Simulation summary

[HSE06+D3(BJ)] interstitial H near the interface of amorphous Al2O3 on monolayer WSe2, 0.4 Å into the monolayer WSe2 from interface 2, bonded to 1 O at charge +1, bonded to 1 Al at charge -1 (remark: one site in one model; this method missed its lab check): isotropic W-183 hyperfine coupling of the atom with the most spin (charge state 0) = 32.1 MHz